DFT results

Task: estimate the r²SCAN+rVV10 result for AlGaMnSeTe3 (space group P1).
Answer: theoretical electronic band gap 1.46 eV

Q: What does DFT-r2SCAN give for ZnTi2Te4 (space group C2/m)?
A: The theoretical electronic band gap is 0.00 eV.

Q: What does DFT-r2SCAN give for Be2C3W2 (space group P6_3/mmc)?
A: The theoretical electronic band gap is 0.00 eV.

Task: estimate the DFT-HSE06 result for Ba2CrHg6O24Ru4Sc3 (space group R-3).
Answer: theoretical electronic band gap 1.38 eV